Computed values

gallium phosphide (GaP) (space group F-43m), 90° partial dislocation of Shockley type, Burgers vector 1/6⟨112⟩, line along ⟨110⟩, glide plane (111), core structure: glide set, with the double-period reconstruction, dipole array with cores 19 Å apart | DFT-r2SCAN (remark: the same calculation in HSE06 missed its lab check) | highest occupied level relative to the bulk VBM, over both cores (bulk band gap 1.85 eV) 0.45 eV | E_LUMO − E_VBM(bulk), lowest over both cores (bulk E_g = 1.85 eV) 1.27 eV
Al/Mo(110) adlayer system with atomic Al, 1.12 nm² cell | rev-vdW-DF2 (remark: lies above a mixture of thinner and denser layers in rev-vdW-DF2) | work function at a coverage of 3.6 per nm² 4.53 eV | average net Bader charge on each adsorbate at 3.6 nm^-2 0.33 e | work function at a coverage of 5.3 per nm² 4.52 eV | average net Bader charge on each adsorbate at 5.3 nm^-2 0.30 e | work function at a coverage of 7.1 per nm² 4.56 eV | average net Bader charge on each adsorbate at 7.1 nm^-2 0.28 e
amorphous SiO2 with 4.1 OH per nm², MoF6 adsorbed on a full inhibitor layer of bis(dimethylamino)dimethylsilane (bound by SiMe2(NMe2)2 + H* → SiC4H12N* + C2H7N; 2.1 per nm²), less one molecule per cell,, 1.45 nm² cell | r²SCAN+rVV10 (remark: its electronic state is in doubt; one patch of a glass that a learned potential made; the reference layer relaxed to a lower form; the slab has a lower form) | shortest distance from the molecule's Mo to the surface's O 3.47 angstrom | height of the precursor's Mo relative to the undisturbed layer's topmost non-H atom -0.6 angstrom | net QTAIM (Bader) charge of the adsorbed species -0.22 e
unsupported (100) nanosheet comprising 12 cationic layers of m-Hf0.5Zr0.5O2 (P21/c), Hf and Zr in alternate planes, bare | one-shot HSE06 on r²SCAN+rVV10 orbitals and geometries (remark: not checked against measurements) | surface energy per unit area (mean of both faces) 1.72 J m-2 | relative energy with the bulk monoclinic (P21/c) phase set to zero 244.9 meV per cation
splitting of the Ge–Ge bond of the SiGe model cluster Ge(SiH3)2(OH)-GeH3 with water as both reactant and solvent, 3 further explicit waters, in pure water, associative path | ωB97M-V/SMD//B3LYP-D4 (remark: this method missed its lab check) | electronic energy of the third intermediate relative to the separated reactants (with the bond broken and a new group on the center) 95.3 kJ/mol | relative electronic energy of the H-transfer transition state TS4 (separated reactants as zero) 103.7 kJ mol⁻¹ | electronic energy of the post-reaction complex with respect to the separated reactants -19.0 kJ mol⁻¹
amorphous Si4O5N2, reaction Si-O + NH3 → Si-NH2 + H-O of one molecule with one Si-O bond, at the bond with the lowest transition state found | rev-vdW-DF2 on r²SCAN+rVV10 geometries (remark: barely checked against measurements; a learned potential made the glass; probably about 0.2 eV too low, to judge by coupled cluster on molecules) | E_TS − E(lowest state of the molecule beside the bond) 0.54 eV
single Ag atom on freestanding pristine monolayer ZrS2 in the 1T phase | rev-vdW-DF2 on r²SCAN+rVV10 geometries (remark: the same calculation in r2SCAN+rVV10 missed its lab check; may not be converged) | relative energy of the permeation transition state (reference: isolated atom) 1.19 eV
the fourth transition state in the aqueous cleavage of the Sn-O bond of Sn(OH)3-OSi(OH)3 (a cluster model of a silicate of Sn) by HF2⁻, 3 further explicit waters, etchant at 1 mol/L, a path on which the metal first binds the new group; at this point: Sn-O breaks | ωB97M-V/SMD//B3LYP-D4 | Wiberg bond index of the Sn–O bond to the leaving group 0.04 | charge of the central Sn in Knizia's intrinsic atomic orbital scheme 2.04 e | IAO charge on the leaving O -0.91 e
asymmetric 52.2° Σ75 (3 -4 0)/(2 -11 10) grain boundary of CsCl-type RuAl with interstitial oxygen, site ranked 115 of 127 from the most stable by a learned potential, 0.75 solute atoms per nm² | DFT-PBEsol (remark: not checked against measurements) | segregation energy ΔE_seg from the energetically preferred site in bulk RuAl (negative = attractive) 0.41 eV
Al(CH2CHCH2)Cl2 on the mixed aluminum/iridium-terminated IrAl (110) surface | optB88-vdW//rev-vdW-DF2 (remark: the same calculation in rev-vdW-DF2 missed its lab check on binding energies) | free energy of adsorption with harmonic vibrational contributions at 200 °C and 10 Pa -1.24 eV | free energy of adsorption with harmonic vibrational contributions at 300 °C and 10 Pa -0.93 eV | free energy of adsorption with harmonic vibrational contributions at 400 °C and 10 Pa -0.62 eV
InGaZnO4 in the amorphous state, O atom (neighbours Ga at 1.85 Å (which has 4 O), Zn at 2.05 Å (5 O), In at 2.16 Å (5 O), Zn at 2.23 Å (4 O)), defect-free, quenched sample 4, 1 eV broadening, energy scale calibrated to ZnO's measured peak | LAK with a full core hole on r²SCAN geometries (remark: such values missed their lab check; a learned potential made the glass) | X-ray absorption onset E_onset at the O K edge (0.25 Mb criterion) 532.35 eV | O K-edge absorption centroid position in the 528–548 eV window 538.27 eV | energy position of peak 1 of 2 in the O K-edge X-ray absorption near-edge structure 534.7 eV | photon energy of O K-edge absorption peak 2 of 2 542.4 eV
bare (0001) surface of α-Al2O3, ordered monolayer of the thiol C11H22S (R-SH → RS* + H*, R = undec-10-enyl, H* on a surface anion) | optB88-vdW on rev-vdW-DF2 geometries (remark: not checked against measurements; a small difference, which magnifies errors) | reaction energy ΔE_r per molecule inserted into the monolayer (from 2.56 to 3.41 molecules/nm², negative if downhill) -2.3 eV | reaction energy ΔE_r per molecule inserted into the monolayer (from 3.41 to 5.11 molecules/nm², negative if downhill) -2.7 eV
diffusion of the Ni vacancy in bulk CsCl-type NiAl | DFT-PBEsol (remark: not checked against measurements) | migration energy 2.64 eV
adlayer of acac on Al-terminated θ-CuAl2(001), 1.46 nm² cell, acac: acetylacetonate | RPBE//rev-vdW-DF2 (remark: not checked against measurements; the surface itself rearranges; lies above a mixture of thinner and denser layers in rev-vdW-DF2) | mean energy of formation per adspecies at a surface density of 2.1 nm⁻², relative to CH4(g), H2O(g) and H2(g) 4.82 eV
beta-Si3N4, Fe_{i}, charge +1, 3 unpaired electrons | DFT-r2SCAN | smallest eigenvalue of the on-site force-constant matrix of Fe 3.7 eV/Å² | middle eigenvalue of the on-site force-constant matrix of Fe 4.0 eV/Å² | on-site force constant of Fe along the stiffest direction 4.0 eV/Å²
dissociation step CH3C(ad) → CH3(ad) + C(ad) on δ-Ni2Si(100) with nickel termination (unit cell with b < a < c) | harmonic transition-state theory on r²SCAN+rVV10//rev-vdW-DF2 (remark: the same calculation in rev-vdW-DF2 missed its lab check on barriers) | log10 of the forward rate constant in s⁻¹ at 200 °C -0.6 | log10 of the forward rate constant in s⁻¹ at 300 °C 2.0 | log10 of the forward rate constant in s⁻¹ at 400 °C 3.7 | log10 of the reverse rate constant in s⁻¹ at 300 °C, per site at unit coverages 7.5
polar orthorhombic (Pca21) ZrO2 with Ce on 6.25% of the cation sites, stress-free, one quasi-random Zr30Ce2O64 cell, single domain, axis 1 the long one and 3 along the polarization as counted from fluorite | DFT (LDA) (remark: not checked against measurements) | C44 84 GPa | C55 88 GPa | C66 123 GPa
bare Ru(0001), band of the S-C stretch of CH2 bonded to C and S (mixed with the skeletal bend at Ru bonded to 9 Ru and S; one mode per cell) at the reacting site after the step EtSH → SEt* + H* (EtSH dissociates at a bond to H), 1.0 nm² cell | r²SCAN+rVV10 (remark: not checked against measurements; the product may have lower forms) | infrared band strength per cell for out-of-plane polarisation 0.9 km/mol
O2 molecule at an interstitial site in amorphous InGaZnO with an In:Ga:Zn ratio of 2:1:2 | DFT-r2SCAN (remark: a learned potential made the glass; not checked against measurements, and a related check on crystals missed) | standard deviation over sites beside voids of the effective correlation energy U 0.16 eV
Al(CH3)2Cp adsorbed on Al-terminated Al3Ta(110) | optB88-vdW//rev-vdW-DF2 (remark: the same calculation in rev-vdW-DF2 missed its lab check on binding energies; some starts fell apart, so it may be short-lived) | free energy of adsorption with harmonic vibrational contributions at 200 °C and 10 Pa 0.04 eV | free energy of adsorption with harmonic vibrational contributions at 300 °C and 10 Pa 0.35 eV | free energy of adsorption with harmonic vibrational contributions at 400 °C and 10 Pa 0.65 eV
β-Ga2O3 (space group C2/m), C_{O}-N_{O} associate, charge +3, on the O site with 3 Ga at 1.84 to 1.94 Å, atom: O with 1 C at 1.38 Å and 2 Ga at 2.05 Å, 1.4 Å from the defect | DFT-r2SCAN | net Bader charge on O in the ground state -1.24 e | Bader charge difference Δq of O (defective minus pristine crystal) 0.06 e
monoclinic HfO2 (space group P21/c), interstitial W | G₀W₀@r²SCAN + r²SCAN relaxation energies (remark: a lower state may be missing; spin-orbit coupling matters here, and is left out; less sure for a partly filled d or f shell; an unsure finite-size correction; the host's gap may be too narrow; not converged with the cell's size; not checked against measurements) | charge-state transition level (+6/+5) referenced to the VBM 1.06 eV | charge-state transition level (+3/+2) referenced to the VBM 3.22 eV
Cu at the coincidence interface of Mo(110) with Ru(0001), one solute atom per 1.05 nm², matched at 15:16 surface cells, rotated by 24.7°, Ru strained by 3% and 0.9% | DFT-r2SCAN (remark: this method missed its lab check; an idealized interface, with no sites tried inside the Ru) | effect of solute on work of separation, per solute atom, Rice-Wang (positive = cohesion-enhancing, negative = embrittling), Ru-side fracture surface carrying the solute 0.03 eV | work of separation with solute minus that without, per area (solute on the Ru side of the fracture) 0.00 J m-2
reaction HBr* → Br* + H* on Si-terminated TiSi(210) (axes b < c < a) | r²SCAN+rVV10//rev-vdW-DF2 (remark: not checked against measurements) | reaction energy with each species adsorbed separately -1.31 eV